Computed values

At the r2SCAN+rVV10 level, C₉H₁₄AgN₃O₅ in P1̄ shows a ⟨q_Bader⟩(Ag) of 0.57 e, a ⟨q_Bader⟩(C) of 0.29 e, a ⟨q_Bader⟩(O) of -0.97 e, a ⟨q_Bader⟩(N) of -0.64 e and a ⟨q_Bader⟩(H) of 0.26 e.

At the r2SCAN level, La₂Mg₄NiRu in Amm2 shows an average Bader volume of La of 26.6 Å3, an average Bader volume of Mg of 12.6 Å3, an average Bader volume of Ni of 35.4 Å3 and an average Bader volume of Ru of 42.5 Å3.

At the r2SCAN level, Sr₂AcBiO₆ in P2₁/c shows an effective electron mass in the b direction of 0.63 m0, an electron effective mass at 15° from the c axis of 0.64 m0 and a CB effective mass me* at 15° from the a* direction of 0.72 m0.

According to r2SCAN, MnPd₄Sb in C2/m has a Sb quadrupolar coupling constant CQ (absolute value) of 49.0 MHz and a maximum antimony nuclear quadrupole resonance (NQR) frequency of 14.3 MHz.

According to r2SCAN, Sr₃Ga₂(SeO₃)₆ in R3̄c has an atomic volume of 14.9 Å3/atom.

According to r2SCAN+U, CeYbSi₂O₇ in C2 has a principal component of the electric field gradient at the silicon site of 2.21 ×10²¹ V/m² and a silicon electric field gradient (EFG) asymmetry parameter of 0.32.

At the r2SCAN level, Ta₂WCr in Fm3̄m shows a real permittivity ε′ at 633 nm of 4.1 and an imaginary relative permittivity (2nk) at 633 nm of 21.

According to r2SCAN+rVV10 shifted to the HSE06 gap, RbGd₂AgS₄ in Cmcm has a long-wavelength index of refraction of 2.38, a high-frequency dielectric constant of 5.67, a n(589 nm) of 2.54, a birefringence in the long-wavelength limit of 0.086, a Δn(589 nm) of 0.111 and a direct absorption onset at α = 1 μm⁻¹ of 2.57 eV.